Calculated properties

Task: estimate the r2SCAN+rVV10 with HSE06 band edges result for KI(110) grown on RbDyO2(10-14), lattice match 2 (remark: 4f levels left out).
Answer: valence offset (film less substrate) -0.621 eV and conduction offset (film less substrate) -0.947 eV

Task: estimate the r2SCAN+rVV10 with HSE06 band edges result for P42/mnm SnO2(110) on I41/amd ScVO4(100).
Answer: valence offset (film less substrate) 0.0715 eV and conduction offset (film less substrate) -1.22 eV

Task: estimate the r2SCAN+rVV10 with HSE06 band edges result for MgS(100) grown on rhombohedral GeTe(11-20), lattice match 2.
Answer: valence offset (film less substrate) -1.30 eV and conduction offset (film less substrate) 1.83 eV

Task: estimate the r2SCAN+rVV10 with HSE06 band edges result for TiO2(112) (I4_1/amd) grown on SrMoO4(001).
Answer: valence offset (film less substrate) 0.850 eV and conduction offset (film less substrate) -0.740 eV

Task: estimate the r2SCAN+rVV10 with HSE06 band edges result for Pa-3 MgSe2(100) on P212121 GeF2(011).
Answer: valence offset (film less substrate) 1.49 eV and conduction offset (film less substrate) -0.982 eV

Q: What does r2SCAN+rVV10 with HSE06 band edges give for CaS(100) grown on BaHfN2(001)?
A: The valence offset (film less substrate) is -0.701 eV and the conduction offset (film less substrate) is 0.553 eV.

Task: estimate the r2SCAN+rVV10 with HSE06 band edges result for Fm-3m CaF2(110) on F-43m ZnTe(110).
Answer: valence offset (film less substrate) -4.38 eV and conduction offset (film less substrate) 3.08 eV

Q: What does r2SCAN+rVV10 with HSE06 band edges give for SrMoO4(001) grown on hexagonal GaN(11-20)?
A: The valence offset (film less substrate) is -2.26 eV and the conduction offset (film less substrate) is -0.273 eV.